SrGa$_2$Al$_2$ [C2/m]
functional: DFT-PBEsol
lowest optical phonon frequency at Γ (imaginary shown as negative): 48.02 cm^-1

CoCuSn$_2$ [P-3m1]
functional: PET-OMat-S (machine-learned potential)
lowest optical phonon frequency at Γ (imaginary shown as negative): 127.7 cm^-1